- WTe2, sheet, -0.8% uniaxial strain in its plane, at right angles to a shortest lattice vector: DFT (PBEsol) strain energy E_s 0.805 meV per atom, in-plane uniaxial stress (+ tensile, − compressive) -0.810 N/m
- Zn2SiO4 phase II, -3% biaxial strain parallel to (001), zero out-of-plane strain: DFT (PBE) strain energy E_s 20.35 meV per atom, mean in-plane stress σ_∥ (positive = tensile) -8.991 GPa
- SiO2 (P6222), +2% biaxial strain parallel to (10-10), zero out-of-plane strain: DFT (PBEsol) strain energy E_s 9.945 meV per atom, mean in-plane stress σ_∥ (positive = tensile) 5.939 GPa
- hieratite (K2SiF6), biaxial ε_∥ = +3%, (001) plane: DFT-LDA strain energy E_s 4.191 meV per atom, mean in-plane stress σ_∥ (positive = tensile) 1.688 GPa
- Co7NiSi8 (R3), biaxial ε_∥ = -0.75%, (0001) plane: PET-OMat-S (machine-learned potential) strain energy E_s 1.724 meV per atom, mean in-plane stress σ_∥ (positive = tensile) -3.297 GPa
- rock-salt InN (Fm-3m), -1.5% biaxial strain in the (001) plane: GFN1-xTB (tight binding) strain energy E_s 6.214 meV per atom, mean in-plane stress σ_∥ (positive = tensile) -5.098 GPa
- MgZnSiO4 (Imma), -1.6% biaxial strain in the (001) plane: MACE-MPA-0 (machine-learned potential) strain energy E_s 3.252 meV per atom, mean in-plane stress σ_∥ (positive = tensile) -3.269 GPa
- HfWO5 (Pmn21), uniaxial ε_[100] = -3.6%, ε_⊥ = 0: DFT (PBE) strain energy E_s 20.20 meV per atom, σ (uniaxial, tension positive) -12.33 GPa
- HfNiSi (F-43m), uniaxial ε_[001] = +2.25%, ε_⊥ = 0: PET-OMat-S (machine-learned potential) strain energy E_s 6.997 meV per atom, σ (uniaxial, tension positive) 6.008 GPa
- ZrTi3O8 (C222), +0.5% uniaxial strain parallel to [010]: DFT (PBE) strain energy E_s 0.068 meV per atom, σ (uniaxial, tension positive) 0.520 GPa
- SnMgO2, two-dimensional crystal, ε_xx = +3%, other strain components zero, x ∥ shortest lattice vector: DFT (r2SCAN) strain energy E_s 6.060 meV per atom, in-plane uniaxial stress (+ tensile, − compressive) 1.819 N/m
- Sc3In2N5 (C2/m), -1.5% uniaxial strain parallel to [001]: DFT (PBE) strain energy E_s 2.960 meV per atom, σ (uniaxial, tension positive) -5.001 GPa
- Sn2GeSi (C2/m), biaxial ε_∥ = +1.5%, (100) plane: DFT (PBE) strain energy E_s 4.457 meV per atom, mean in-plane stress σ_∥ (positive = tensile) 1.641 GPa
- PtPdAu2 (P2/m), +1.5% uniaxial strain parallel to [100]: EAM (force field) strain energy E_s 0.925 meV per atom, σ (uniaxial, tension positive) 1.233 GPa
- AlB3As4 (P-43m), -3% biaxial strain in the (001) plane: rSCAN (remark: doubtful: it includes the strain energy of another functional's geometry) strain energy E_s 25.79 meV per atom
- HfTiO4 (I-4m2), -2.4% biaxial strain parallel to (001), zero out-of-plane strain: DFT (PBE) strain energy E_s 22.51 meV per atom, mean in-plane stress σ_∥ (positive = tensile) -12.47 GPa